Within HSE06-D3//r²SCAN+rVV10, O2 adsorbed on fluorinated monoclinic ZrO2(001), with 7.5 bridging F per nm² (coverage 0.93 per nm², intact) (remark: not checked against measurements) is found to have a binding energy to the surface (negative if bound) of -0.18 eV.

An In atom (with a share of the trapped electrons; neighbours O at 2.12, 2.15, 2.19 and 2.23 Å; nearest metal In at 2.91 Å; 5.06 Å from the defect) at an O vacancy holding one H (charge -1; as H on metal; the missing O was bonded to 3 In and 1 Ga; nearest metals In at 1.9 Å, In at 2.0 Å, Ga at 2.1 Å, In at 2.7 Å and Ga at 3.7 Å) in In-Ga-O in the amorphous phase (In:Ga at. ratio 3:1) was studied in LAK ΔSCF on r²SCAN geometries (remark: not checked against measurements; a learned potential made the glass; it may ionize in a larger cell; metals trap two of the electrons, and in HSE06 such forms are almost never as stable as charge +1; without the cell's charged background, about 0.2 eV higher per unit of positive charge), where its In 3d core-level binding energy shift relative to the In average in the defect-free film equals -0.30 eV.